* SnPbTe2 (P4/mmm, tetragonal), (110) slab: r²SCAN+rVV10 surface formation energy 0.34 J m⁻²
* baghdadite (ZrCa3Si2O9): diffusion Monte Carlo on cohesion (with LDA's fixed nodes, against r²SCAN) change in cohesive energy on going from DFT to diffusion QMC -0.05 eV/atom
* GaZnPS (Pmm2, orthorhombic): DFT-r2SCAN K_0 79 GPa
* ordered In1.5Ga0.5O3 (R-3, rhombohedral): G0W0 from r²SCAN, before the exciton computed QP gap E_g (G₀W₀, no e–h interaction) 3.35 eV
* Mo2GdLiO8 (P2/c, monoclinic): r²SCAN+U mass density 5.45 g/cm³, ΔE vs. competing phases 17 meV atom⁻¹; vs lab value: Mo2GdLiO8 (scheelite, I41/a): density = 5.25 g/cm³ (single crystal, X-ray)
* orthorhombic ZrCaO3: DFT-r2SCAN mass density 4.62 g/cm³, ΔE vs. competing phases -20 meV atom⁻¹, cohesion energy 6.84 eV/atom; vs lab value: density = 4.621 g/cm³ (perovskite type, X-ray cell volume)
* Cu2NiTeO6 (I212121): r²SCAN+U+rVV10 magnetic moment per atom 0.10 μB/atom
* NiAsO3 (P-31m, trigonal), (0001) slab: r²SCAN+U surface formation energy 0.71 J m⁻²